Computed values

We ran r2SCAN + T-matrix and Boltzmann transport on Re(Ge) in zinc-blende Ge₀.₅Si₀.₅ (F4̄3m) (ordered host, 1×10²⁰ defects per cm³ in charge state -1, excluding free-carrier scattering) (remark: this method missed its lab check on dopants that give free carriers; the real, disordered material conducts heat much less well) and found that its lattice thermal conductivity at 300 K (free paths limited by boundaries to 20 nm) is 7.95 W/(m K), its lattice thermal conductivity at 300 K (free paths limited by boundaries to 100 nm) is 16.4 W/(m K) and its lattice thermal conductivity at 300 K (free paths limited by boundaries to 1000 nm) is 28.7 W/(m K).
When Ge(Zn) in GaInZnO₄ (R3m) (ordered host, 1×10²⁰ defects per cm³ in charge state +2, excluding free-carrier scattering) is calculated with PBEsol (partly with r2SCAN force constants) + T-matrix and Boltzmann transport (remark: the same calculation in r2SCAN missed its lab check on dopants that give free carriers; the defect's scattering is probably a little low; the real, disordered material conducts heat much less well), the lattice thermal conductivity at 300 K (perpendicular to c) is 22.0 W/(m K) and the lattice thermal conductivity at 300 K (along c) is 16.1 W/(m K).
When Ag(Ga) in zinc-blende GaAs (F4̄3m) (charge -2, defect conc. 1E20 cm-3, w/o free-carrier scattering) is calculated with HSE06 (partly with r2SCAN force constants) + T-matrix and Boltzmann transport (remark: the same calculation in r2SCAN missed its lab check on dopants that give free carriers), the lattice thermal conductivity at 300 K (with only the defect's mass change) is 40.6 W/(m K).
When Znᵢ in cubic BAs (charge +2, defect conc. 1E20 cm-3, w/o free-carrier scattering) is calculated with PBEsol (partly with r2SCAN force constants) + T-matrix and Boltzmann transport (remark: the same calculation in r2SCAN missed its lab check on dopants that give free carriers), the lattice thermal conductivity at 300 K (with only the defect's force-constant change, as if it had no mass) is 174 W/(m K).
When Sn(In) in wurtzite InN (P6₃mc) (+1 charge state, 1 × 10²⁰ defects per cm³, excluding scattering by free carriers, isotropic average) is calculated with r2SCAN + T-matrix and Boltzmann transport (remark: this method missed its lab check on dopants that give free carriers; the defect's scattering is probably a little low), the lattice thermal conductivity at 300 K (free paths limited by boundaries to 20 nm) is 11.8 W/(m K), the lattice thermal conductivity at 300 K (free paths limited by boundaries to 100 nm) is 31.1 W/(m K) and the lattice thermal conductivity at 300 K (free paths limited by boundaries to 1000 nm) is 65.8 W/(m K).
When Be(C) in 4H-SiC (4H, C k site, +4 charge state, off-center Be, resembling a vacancy–interstitial pair, free-carrier scattering neglected, defect concentration 1×10²⁰ cm⁻³) is calculated with r2SCAN + T-matrix and Boltzmann transport (remark: this method missed its lab check on dopants that give free carriers; the defect's scattering is probably a little low), the lattice thermal conductivity at 300 K (perpendicular to c) is 197 W/(m K) and the lattice thermal conductivity at 300 K (along c) is 176 W/(m K).
We ran r2SCAN + T-matrix and Boltzmann transport on Se(N) in wurtzite GaN (P6₃mc) (defects of charge +1, no scattering by free electrons or holes, mean over crystal directions) (remark: this method missed its lab check on dopants that give free carriers; the defect's scattering is probably a little low) and found that its lattice thermal conductivity at 300 K (1e17 defects/cm³) is 240 W/(m K), its lattice thermal conductivity at 300 K (1e18 defects/cm³) is 236 W/(m K), its lattice thermal conductivity at 300 K (1e19 defects/cm³) is 207 W/(m K), its lattice thermal conductivity at 300 K (1e20 defects/cm³) is 123 W/(m K) and its lattice thermal conductivity at 300 K (1e21 defects/cm³) is 47.0 W/(m K).
When As on Mg's site in MgO (Fm-3m) (charge +3, no free-carrier scattering) is calculated with PBEsol (partly with r2SCAN force constants) + T-matrix and Boltzmann transport (remark: the same calculation in r2SCAN missed its lab check on dopants that give free carriers; the defect's scattering is probably a little low), the lattice thermal conductivity at 300 K (1e17 defects/cm³) is 54.2 W/(m K), the lattice thermal conductivity at 300 K (1e18 defects/cm³) is 54.0 W/(m K), the lattice thermal conductivity at 300 K (1e19 defects/cm³) is 51.8 W/(m K), the lattice thermal conductivity at 300 K (1e20 defects/cm³) is 39.4 W/(m K) and the lattice thermal conductivity at 300 K (1e21 defects/cm³) is 18.8 W/(m K).
When C(Be) in wurtzite BeO (defects of charge +2, no scattering by free electrons or holes, mean over crystal directions) is calculated with HSE06 (partly with r2SCAN force constants) + T-matrix and Boltzmann transport (remark: the same calculation in r2SCAN missed its lab check on dopants that give free carriers; the defect's scattering is probably a little low), the lattice thermal conductivity at 300 K (1e17 defects/cm³) is 382 W/(m K), the lattice thermal conductivity at 300 K (1e18 defects/cm³) is 376 W/(m K), the lattice thermal conductivity at 300 K (1e19 defects/cm³) is 327 W/(m K), the lattice thermal conductivity at 300 K (1e20 defects/cm³) is 188 W/(m K) and the lattice thermal conductivity at 300 K (1e21 defects/cm³) is 90.3 W/(m K).
We ran r2SCAN + Boltzmann transport (3- and 4-phonon scattering) on zinc-blende ZnTe (remark: well above measurements, though those samples conduct poorly) and found that its lattice thermal conductivity at 300 K (isotopically pure) is 18.8 W/(m K).
We ran HSE06 (partly with r2SCAN force constants) + T-matrix and Boltzmann transport on Na(Ga) in beta-Ga₂O₃ (octahedral Ga site, -2 charge state, free-carrier scattering neglected, directionally averaged) (remark: the same calculation in r2SCAN missed its lab check on dopants that give free carriers; the defect's scattering is probably a little low) and found that its lattice thermal conductivity at 300 K (1e17 defects/cm³) is 16.2 W/(m K), its lattice thermal conductivity at 300 K (1e18 defects/cm³) is 16.2 W/(m K), its lattice thermal conductivity at 300 K (1e19 defects/cm³) is 16.0 W/(m K), its lattice thermal conductivity at 300 K (1e20 defects/cm³) is 14.6 W/(m K) and its lattice thermal conductivity at 300 K (1e21 defects/cm³) is 9.41 W/(m K).
We ran PBEsol (partly with r2SCAN force constants) + T-matrix and Boltzmann transport on Bi on Al's site in alpha-Al2O3 (R-3c) (neutral, 1e20 defects/cm³, averaged over directions) (remark: the same calculation in r2SCAN missed its lab check; may not be converged in the phonon mesh) and found that its lattice thermal conductivity at 300 K (free paths limited by boundaries to 20 nm) is 10.1 W/(m K), its lattice thermal conductivity at 300 K (free paths limited by boundaries to 100 nm) is 14.7 W/(m K) and its lattice thermal conductivity at 300 K (free paths limited by boundaries to 1000 nm) is 19.5 W/(m K).
When Sn(Si) in beta-Si₃N₄ (direction-averaged value for charge-neutral defects) is calculated with HSE06 (partly with r2SCAN force constants) + T-matrix and Boltzmann transport (remark: the same calculation in r2SCAN missed its lab check; may not be converged in the phonon mesh; this method makes the pure crystal's conductivity far too high), the lattice thermal conductivity at 300 K (1e17 defects/cm³) is 203 W/(m K), the lattice thermal conductivity at 300 K (1e18 defects/cm³) is 194 W/(m K), the lattice thermal conductivity at 300 K (1e19 defects/cm³) is 148 W/(m K) and the lattice thermal conductivity at 300 K (1e20 defects/cm³) is 69.2 W/(m K).
We ran r2SCAN + T-matrix and Boltzmann transport on Ta(Hf) in monoclinic HfO₂ (P2₁/c) (+1 charge state, 1 × 10²⁰ defects per cm³, excluding scattering by free carriers, isotropic average) (remark: this method missed its lab check on dopants that give free carriers; the change in the bonds probably reaches beyond the atoms calculated; the host's anharmonic force constants fit less well than usual) and found that its lattice thermal conductivity at 300 K (with only the defect's mass change) is 13.0 W/(m K).
When As on B's site in zinc-blende BP (F-43m) (neutral, 1e20 defects/cm³) is calculated with r2SCAN + T-matrix and Boltzmann transport (remark: this method missed its lab check; rough, as its electronic state depends on the k-points), the lattice thermal conductivity at 300 K (free paths limited by boundaries to 20 nm) is 25.5 W/(m K), the lattice thermal conductivity at 300 K (free paths limited by boundaries to 100 nm) is 52.5 W/(m K) and the lattice thermal conductivity at 300 K (free paths limited by boundaries to 1000 nm) is 79.5 W/(m K).
We ran HSE06 (partly with r2SCAN force constants) + T-matrix and Boltzmann transport on F(O) in tetragonal GeO₂ (+1 charge state, 1 × 10²⁰ defects per cm³, excluding scattering by free carriers, isotropic average) (remark: the same calculation in r2SCAN missed its lab check on dopants that give free carriers; the defect's scattering is probably a little low) and found that its lattice thermal conductivity at 300 K (free paths limited by boundaries to 20 nm) is 14.2 W/(m K), its lattice thermal conductivity at 300 K (free paths limited by boundaries to 100 nm) is 25.3 W/(m K) and its lattice thermal conductivity at 300 K (free paths limited by boundaries to 1000 nm) is 38.6 W/(m K).